HSE06 hybrid DFT gives Mg2Zn3SSe4 (No. 8) a lattice parameter along the a axis of 21.07 Å, a unit-cell edge length b of 4.062 Å, a c-axis length of 5.756 Å, a calculated density of 4.151 g/cm3, a mean distance to the closest neighbouring atom of 2.446 Å and a ∠(a, c) of the conventional cell of 105.8 degrees.
r2SCAN meta-GGA predicts that a silicon atom occupying a nitrogen lattice site in cubic Cu3N (11.1% Si-doped) has a lattice parameter along the a axis of 3.846 Å, an average bond length at the dopant site (6 nearest neighbors) of 2.215 Å and a lattice volume change on a per-atom basis of 3.696 %.
DFT (PBEsol) gives hcp Sn (No. 194) a lattice parameter along the a axis of 3.372 Å, a c-axis length of 5.332 Å, a calculated density of 7.508 g/cm3, a mean distance to the closest neighbouring atom of 3.301 Å and a shortest interatomic distance d_min of 3.301 Å. When Sn (white tin, I41/amd) is measured, the density is 7.3 g/cm³ (293 K).
r2SCAN meta-GGA gives a manganese atom occupying an iron lattice site in Fe3Ga (No. 223) (sublattice concentration 1/24) a lattice parameter along the a axis of 4.630 Å, an average bond length at the dopant site (14 nearest neighbors) of 2.704 Å and a lattice volume change on a per-atom basis of 0.627 %.
r2SCAN meta-GGA gives a gallium atom occupying a mercury lattice site (site 3 of 4) in Hg4Zn3Se2Te5 (No. 8) (sublattice concentration 1/12) a lattice parameter along the a axis of 7.623 Å, a unit-cell edge length b of 4.437 Å, a c-axis length of 25.45 Å, an average bond length at the dopant site (4 nearest neighbors) of 2.598 Å and a lattice volume change on a per-atom basis of -0.385 %.
r²SCAN+D3(BJ) gives TaS2 (No. 63) a lattice parameter along the a axis of 3.319 Å, a unit-cell edge length b of 5.756 Å, a c-axis length of 12.09 Å, a calculated density of 7.047 g/cm3, a mean distance to the closest neighbouring atom of 2.465 Å and an average distance d_avg from Ta to the 6 nearest atoms of 2.467 Å. As measured, TaS2 (hexagonal, P63/mmc) has a density of 6.86 g/cm³.
r2SCAN meta-GGA gives Na2Li2HfO4 (P-1) a lattice parameter along the a axis of 3.188 Å, a unit-cell edge length b of 5.678 Å, a c-axis length of 6.349 Å, a calculated density of 4.731 g/cm3, a mean distance to the closest neighbouring atom of 2.039 Å and an average distance d_avg from Hf to the 6 nearest atoms of 2.101 Å.
r2SCAN meta-GGA gives a lead atom occupying an antimony lattice site in Ti3Sb (No. 139) (sublattice concentration 1/9) a lattice parameter along the a axis of 4.068 Å, a c-axis length of 8.674 Å, an average bond length at the dopant site (12 nearest neighbors) of 2.977 Å and a lattice volume change on a per-atom basis of 0.451 %.
r2SCAN meta-GGA gives Sr2NbO4 (No. 139) a lattice parameter along the a axis of 4.021 Å, a c-axis length of 12.64 Å, a calculated density of 5.399 g/cm3, a mean distance to the closest neighbouring atom of 2.142 Å and a shortest interatomic distance d_min of 2.011 Å.
DFT (PBEsol) gives NpO2 (Fm-3m) a lattice parameter along the a axis of 5.327 Å. As measured, NpO2 (Fm-3m) has a = 5.43 Å (fluorite, 298 K).
r²SCAN+rVV10 gives Fe substituting for Pt (site 1 of 2) in VPt3S8 (P-3m1) (1 in 9) a lattice parameter along the a axis of 3.488 Å, a c-axis length of 20.79 Å, an average bond length at the dopant site (6 nearest neighbors) of 2.297 Å and a lattice volume change on a per-atom basis of -1.724 %.
HSE06 hybrid DFT predicts that AgCd2AlSe4 (I-42m) has a lattice parameter along the a axis of 6.086 Å, a c-axis length of 11.61 Å, a calculated density of 5.219 g/cm3, a mean distance to the closest neighbouring atom of 2.500 Å and a shortest interatomic distance d_min of 2.401 Å.